Simulation summary

[WO4]²⁻(aq) + HF(aq) ⇌ [WO3F(OH)]²⁻(aq) by ωB97M-V/C-PCM//B3LYP-D4 with no outer waters (remark: not checked against measurements, and ωB97M-V/SMD's mean absolute error on binding constants is 8.1 log units) -> decadic logarithm of Keq at 25 °C 6.2
Ti(NH)F* + H* → Ti(NH)* + HF* on TiN(100) (N/Ti termination) by r²SCAN+rVV10//rev-vdW-DF2 (remark: the same calculation in rev-vdW-DF2 missed its lab check; freeing the products takes more than this barrier; a reactant or product has no intact minimum) -> activation energy Ea (reference: reactants adsorbed separately) 2.65 eV
α-quartz silica, hydrogen–oxygen defect pair (H_i–O_i), charge +1, atom: Si with 4 O at 1.58 to 1.76 Å, 2.5 Å from the defect by HSE06 ΔSCF on r²SCAN geometries (remark: such values missed their lab check; the frozen core may make Si's shifts 10 to 20% too large) -> Si 2p XPS chemical shift relative to the defect-free host 1.71 eV
a 4-atom Pd cluster on monolayer h-BN, unreacted with the surface by r²SCAN+rVV10 in VASP (remark: this method missed its lab check) -> energy of the heaped or upright form less the flat-lying form -1.48 eV
gaseous WSCl, name: chlorosulfidotungsten by binary-encounter-Bethe (BEB) theory on Hartree-Fock orbitals with an ωB97M-V threshold (remark: not checked against measurements; Hartree-Fock's electronic state may differ from DFT's) -> Maxwellian-averaged ionization rate coefficient at an electron temperature of 2 eV 3.8e-16 m³/s, Maxwellian-averaged ionization rate coefficient at an electron temperature of 3 eV 3e-15 m³/s, Maxwellian-averaged ionization rate coefficient at an electron temperature of 5 eV 1.9e-14 m³/s, Maxwellian-averaged ionization rate coefficient at an electron temperature of 10 eV 9e-14 m³/s
Ge:Si (Fd-3m, 3.12 at.% substitutional, N_Si = 1.4×10²¹ cm⁻³), periodic charge-neutral doping, pristine r2SCAN lattice constants, SOC not included, using the L-valley conduction band edge by LAK on r²SCAN geometries (remark: not checked against measurements) -> root-mean-square matrix element for electron scattering by dopants, multiplied by the cell volume, at wavevector transfer 1.11 Å⁻¹ and 0.03 eV from the band edge 19 eV Å³
a-Ta2O5 slab with 4.7 surface OH per nm², reaction O-H* + Mo(NtBu)2(NMe2)2 → O-Mo(NtBu)2(NMe2)* + HNMe2 (Mo(NtBu)2(NMe2)2 = bis(tert-butylimido)bis(dimethylamido)molybdenum), 1.27 nm² periodic slab model by rev-vdW-DF2//r²SCAN+rVV10 (remark: not checked against measurements; one patch of a glass that a learned potential made; the slab has a lower form) -> E(adsorbed products) − E(separated reactants) -2.03 eV, reaction energy including product desorption, relative to the separated reactants -1.17 eV, E_des of the gaseous product 0.86 eV
cyclo-C(CCO)CCHCHCH adsorbed on Rh(211) by rev-vdW-DF2 -> smallest bond length between C of the adsorbate and Rh of the surface 1.98 Å, oxygen–carbon bond length in the adsorbate 1.22 Å, longest intra-adsorbate C-C bond length 1.49 Å
pristine (001) facet of monoclinic-phase WO3, ordered monolayer of the amine C10H6F17N (R-NH2 → RNH2*, R = 1H,1H,2H,2H-perfluorodecyl), 3.69 × 10¹⁴ molecules/cm², 2 per cell by optB88-vdW on rev-vdW-DF2 geometries (remark: not checked against measurements) -> energy of reaction per attached molecule starting from the unfunctionalised substrate and the gas (negative if downhill) -2.75 eV
Be12Mo [No. 139], r2SCAN-optimized geometry by HSE06 -> average carrier speed at the Fermi level 8.22 ×10⁵ m/s
TlSc3B [No. 221], r2SCAN-optimized geometry by PBEsol -> average carrier speed at the Fermi level 2.58 ×10⁵ m/s
a-InGaO (In:Ga = 3:1), In atom (bonded to 6 O; 3.31 Å from the defect) at interstitial H (charge -1; as a hydroxyl; nearest metals In at 2.6 Å, In at 2.6 Å, In at 3.2 Å, Ga at 3.2 Å and In at 3.3 Å) by HSE06 on r²SCAN geometries (remark: such values missed their lab check, which had only other elements; a learned potential made the glass; it may ionize in a larger cell; metals trap two of the electrons, and in HSE06 such forms are almost never as stable as charge +1) -> ¹¹⁵In quadrupole coupling C_Q (eQV_zz/h) 156 MHz